Simulation summary

RPBE gives diffusion of the Ni self-interstitial along the Σ3 (111)[1-10] symmetric tilt grain boundary in fluorite NiSi2 (remark: not checked against measurements) a ΔE_seg (reference: same defect in bulk NiSi₂, negative = segregation favored) of -1.38 eV.

r2SCAN meta-GGA predicts that diffusion of the Si vacancy along the metastable form of the coincidence interface of Si-terminated NiSi2(111) with N-terminated TiN(111) (lattices matched 7:12 by surface cells, in-plane rotation 10.9°, TiN lattice strained to fit by -2.8% and -2.8%) (remark: this method missed its lab check; an idealized interface; the clean interface may be only metastable) has a ΔE_seg (reference: same defect in bulk NiSi₂, negative = segregation favored) of -0.03 eV.

DFT (PBEsol) predicts that diffusion of the Si vacancy along the coincidence interface of Si-terminated NiSi2(111) with Si-terminated 3C-SiC(111) (lattices matched 9:13 by surface cells, in-plane rotation 13.9°, SiC lattice strained to fit by 2.9% and 2.9%) (remark: the same calculation in r2SCAN missed its lab check; an idealized interface) has a ΔE_seg (reference: same defect in bulk NiSi₂, negative = segregation favored) of 0.15 eV.